| crystal | symmetry | system | functional | remark | result |
|---|---|---|---|---|---|
| layered hexagonal ZnS, held flat | - | fully relaxed cell | r²SCAN+rVV10 | - | lattice constant a 3.945 Å; lattice constant c 5.774 Å |
| H$_{2}$F$_{3}$⁻-induced Si–O bond scission in Si(CH$_{3}$)$_{2}$(OH)–OSiH$_{3}$ (low-k OSG cluster model) in aqueous solution | - | microsolvated by 3 extra waters, 1 mol/L etchant, associative route | r²SCAN-D4/SMD//B3LYP-D4 | this method missed its lab check | Gibbs energy barrier at 25 °C (largest rise from the reactants or any minimum reached first) 69.0 kJ/mol; log10 of the Eyring rate per bond in s⁻¹ (25 °C, 1 mol/L of etchant) 0.7 |
| TiO$_{2}$ | No. 136 | rutile-type lattice, shear plane (010), shear direction [001], with relaxation of all other stresses | DFT-PBEsol | past the first instability in r2SCAN | true shear stress (at 24.5% shear strain) 24.7 GPa; true shear stress (at 28% shear strain) 26.6 GPa; true shear stress (at 31.5% shear strain) 27.7 GPa; true shear stress (at 33% shear strain) 27.8 GPa; true shear stress (at 35% shear strain) 27.7 GPa; true shear stress (at 38.5% shear strain) 25.8 GPa |
| arsenic dangling bond backed by two Ga atoms and one As atom, near an Al$_{2}$O$_{3}$/GaAs(001) (As-terminated) interface | - | 1.6 Å into the GaAs from interface 2, the lower As-terminated (001) face of GaAs against Al2O3, total charge 0, reaction: As-H → H in one of that atom's back bonds | DFT-HSE06 | one path at one site in one model; the bonds that change differ from those named; not checked against measurements | energy of the transition state relative to the neutral passivated site alone 0.89 eV; energy of the final state relative to the neutral passivated site alone -0.33 eV |
| Ga dangling bond (two Sb and one O neighbours) near the interface of Al$_{2}$O$_{3}$ on Ga-terminated GaSb(001) | - | 0.2 Å into the GaSb from interface 1, the upper cation-terminated (001) face of GaSb against Al2O3, total charge +1, reaction: Ga-H + H on an anion → bare Ga + H2 | r²SCAN + harmonic transition-state theory | one path at one site in one model; the reactants have a lower arrangement; only H's modes are counted, with one too many at the saddle; no tunnelling; not checked against measurements | kinetic isotope effect on the forward rate, hydrogen over deuterium (at 125 °C) 2.0; kinetic isotope effect on the forward rate, hydrogen over deuterium (at 400 °C) 1.4 |
| aqueous-phase germanium–silicon bond oxidation of GeH$_{3}$-SiH$_{3}$ (a model cluster for SiGe) with H$_{2}$O$_{2}$ as the oxidant and F⁻ present | - | nonconcerted oxidation, 3 additional explicit H₂O, 1 M preformed etchant complex | ωB97M-V/SMD//B3LYP-D4 | this method missed its lab check; no saddle was found, so a constrained structure stands in for it | electronic energy of the second transition state relative to the separated reactants (Ge-Si breaks) 19.7 kJ/mol; electronic energy of the third transition state relative to the separated reactants (Si-O forms) 15.4 kJ/mol |
| H interstitial in amorphous In-Zn-O (In:Zn = 5:1) | - | number of atoms: 174, sample index: 7 | r²SCAN + transition-state theory | a learned potential made the glass; not checked against measurements | ratio of the proton's diffusivity to the deuteron's (at 100 °C) 2.2; ratio of the proton's diffusivity to the deuteron's (at 200 °C) 1.8; ratio of the proton's diffusivity to the deuteron's (at 300 °C) 1.6; ratio of the proton's diffusivity to the deuteron's (at 400 °C) 1.5 |
| threefold-coordinated O with a dangling bond (bonded to three Hf) near the a-HfO$_{2}$/monolayer-WS$_{2}$ interface | - | 1.8 Å into the amorphous HfO2 from interface 1, total charge 0, reaction: O-H + H′2 → O-H′ + HH′ | HSE06+D3(BJ) | one path at one site in one model; an end point may not be fully relaxed; more than one step, with one saddle converged; not checked against measurements | energy of the transition state relative to the neutral passivated site alone and H2 in the gas 0.99 eV |
| a-Ga-Zn-O (cation ratio Ga:Zn = 2:1) | - | O atom (of a hydroxyl; neighbours Ga at 1.88 Å (which has 5 O), Zn at 1.90 Å (4 O); H at 0.989 Å; 0.99 Å from the defect) at interstitial H (charge +1; as a hydroxyl; nearest metals Ga at 2.4 Å, Zn at 2.5 Å, Zn at 2.6 Å, Ga at 2.7 Å and Ga at 3.0 Å), broadening = 1 eV, energy calibrated to expt. ZnO peak | r²SCAN with a full core hole | such values missed their lab check; a learned potential made the glass; includes a lasting rearrangement of the glass | onset of the O K-edge absorption (where the cross-section reaches 0.25 Mb) 533.44 eV; centroid of the O K-edge absorption (over 528 to 548 eV) 540.11 eV; peak energy of the O K-edge absorption (1st of 2 peaks) 539.4 eV; peak energy of the O K-edge absorption (2nd of 2 peaks) 542.5 eV |
| Mo_Si substitutional defect at the coincidence-site interface of tetragonal-phase WSi$_{2}$(110) and Ti-terminated TiN(111) | - | A = 0.71 nm² per solute, coincidence lattice of 4:9 surface meshes, azimuthal rotation 0.2°, TiN strained by 1.2% and 0.4% | RPBE | not checked against measurements; an idealized interface, with no sites tried inside the TiN | segregation energy from a substitutional site in bulk WSi2 (negative if bound) (most stable site) -2.34 eV |
| a-InGaZnO (In:Ga:Zn = 1:1:2) | - | In atom (neighbours O at 2.06, 2.13, 2.15 and 2.23 Å; H at 1.93 Å; nearest metal Zn at 3.03 Å; 1.93 Å from the defect) at an O vacancy holding one H (charge 0; as H on metal; the missing O was bonded to 2 In and 2 Zn; nearest metals In at 2.0 Å, Zn at 2.1 Å, In at 2.2 Å, Zn at 2.2 Å and Zn at 3.5 Å) | DFT-r2SCAN | a learned potential made the glass; this form is never the stable one in HSE06 | net s spin on the atom (in its PAW sphere) 0.008 electrons; net p spin on the atom (in its PAW sphere) 0.009 electrons; net d spin on the atom (in its PAW sphere) 0.004 electrons |
| a-In-Zn-O (cation ratio In:Zn = 1:5) | - | Zn atom (bonded to 4 O; 3.54 Å from the defect) at two interstitial H from a split H2 (charge 0; as one H on metal and a hydroxyl; the metals nearest to either H are Zn at 1.7 Å, Zn at 1.7 Å, Zn at 2.3 Å, Zn at 2.4 Å and Zn at 2.6 Å) | HSE06 on r²SCAN geometries | such values missed their lab check; a learned potential made the glass | quadrupole coupling C_Q of ⁶⁷Zn -16.3 MHz |